[r²SCAN] gallium(II) sulfide, 2D sheet: electron affinity = 3.64 eV
[GGA-PBEsol] SnSi5 in P3m1: volume = 22.3 Å³/atom
[HSE] Ba2PbGeO6 in P4/mmm: calculated band gap = 0.00 eV
[rev-vdW-DF2] Pb2NiN2 in I4/mmm, at 8 GPa: change in volume = -11.73 %
[RPBE] rubidium hexafluoroplatinate(IV) in P-3m1: calculated smallest direct gap = 2.601 eV
[SevenNet-0+D3(BJ) (machine-learned potential)] Rb2K3Cl5 in C2/m, +1% biaxial strain in the (001) plane: energy relative to the unstrained cell = 0.548 meV/atom, mean in-plane stress, positive in tension = 0.308 GPa
[GGA-PBEsol] PtNi in R-3m: magnetic moment = 0.48 μB/atom [measured: PtNi (disordered, Fm-3m): saturation moment per atom 0.25 μB (disordered, vibrating sample magnetometer)]
[LDA] TaNbC2 in P-6: volume = 11.8 Å³/atom
[PBE0@PBE] W4S3Se5 in Cm, Cm order with 40% unlike pairs: calculated smallest direct gap = 2.506 eV
[GGA-PBE] Li2CoRhO4 in C2/m, -0.5% biaxial strain in the (100) plane: volume = 8.9 Å³/atom
[GGA-PBE] Sr2HfPbO6 in Pmm2 (remark: doubtful): hole mass (harmonic mean over directions) = 1.676 m_e
[MACE-MPA-0+D3(BJ) (machine-learned potential)] CdHgS2 in Ima2: volume = 25.7 Å³/atom